Calculations on KLi2F3 (potassium lithium fluoride) (Immm) with HSE yield a theoretical min. direct gap of 9.511 eV.